DFT results

Q: What does r2SCAN give for monoclinic Ge3TeI2Br2 (C2)?
A: The high-frequency dielectric constant is 8.44.

Q: What does r2SCAN+rVV10 give for tetragonal Bi5AuNa4 (P4/mmm)?
A: The spin polarization of the current (negative for minority spin) is 0.0 %, the root-mean-square band velocity at EF is 10.65 10⁵ m/s, the min. plasma freq. over all directions is 1.79 eV, the product of bulk resistivity and electron mean free path is 14.1 10⁻¹⁶ Ω m², the ρ × λ (best axis) is 9.9 10⁻¹⁶ Ω m² and the ρλ along the worst axis is 91.6 10⁻¹⁶ Ω m².

Task: estimate the r2SCAN result for tetragonal MoHfTe (P4/nmm).
Answer: line resistivity at 8 nm linewidth and 300 K (square cross-section, r2SCAN) 82.1 μΩ cm

Q: What does r2SCAN give for Y2NiGa3 (P3m1)?
A: The net magnetization is 0.00 μ_B/atom.

Q: What does r2SCAN give for HfNbMo4 (Cmmm) (no spin)?
A: The formation energy per atom is -0.11 eV atom⁻¹.

Q: What does optB86b-vdW give for rhombohedral AsTe3 (R-3m)?
A: The formation energy per atom is 0.03 eV atom⁻¹.

Task: estimate the r2SCAN+rVV10 result for cubic ZrSc (Fd-3m).
Answer: mass per unit volume 4.80 g/cc, signed distance to the hull of all other phases (positive above) 90 meV/atom, energy of cohesion 5.01 eV atom⁻¹ and electronic density of states at the Fermi level N(EF) 1.56 per eV per atom

Q: What does r2SCAN give for orthorhombic Zn2Cu2PdCa (Amm2)?
A: The line resistivity at 8 nm linewidth and 300 K (square cross-section, r2SCAN) is 14.7 μΩ cm.

Task: estimate the r2SCAN result for rhombohedral lanthanum cobaltite.
Answer: mass per unit volume 7.41 g/cc
Experimentally, LaCoO3 (R-3c) has a density of 7280 kg/m³ (298 K, from lattice constants).

Task: estimate the vdW-DF3-opt2 result for orthorhombic Ac2GeTe7 (Cmm2).
Answer: net magnetization 0.00 μ_B/atom

Q: What does r2SCAN give for monoclinic TaLaSr2O6 (P21/c) (temperature: 300)?
A: The proportion of κL due to wave-like phonon tunnelling at 300 K (Boltzmann equation, r2SCAN) is 27 % and the 4ph scattering rate Γ_4ph normalised by the total rate for heat-carrying modes at 300 K (BTE with r2SCAN force constants) is 16 %.

Q: What does PBEsol with the coupling to phonons give for tetragonal Pd5NiLa2 (P4/mmm)?
A: The Sommerfeld coefficient is 5.76 mJ/(mol K²).

Task: estimate the r2SCAN result for hexagonal lithium calcium borate (P63/m).
Answer: net magnetization 0.00 μ_B/atom

Task: estimate the r2SCAN result for monoclinic Rb2GeIBr3 (Cm).
Answer: high-frequency dielectric constant 4.70

Q: What does PET-OMat, harmonic, on a structure that the potential relaxed and DFT didn't give for hexagonal InAcLa (P63/mmc)?
A: The lowest Γ-point optical phonon frequency from a machine-learned potential (negative if imaginary) is 40 cm-1, the MLIP highest zone-center phonon frequency without the non-analytical correction is 122 cm-1, the phonon ω_min over cell-doubling q (ML potential, < 0 if imaginary) is -29 cm-1, the wavenumber of the largest imaginary mode from a machine-learned force field (written as negative, 0 if absent) is -29 cm-1 and the phonon ω_max (MLIP) is 124 cm-1.

Q: What does r2SCAN give for orthorhombic Be2Nb3B2 (Immm)?
A: The formation energy per atom is -0.61 eV atom⁻¹.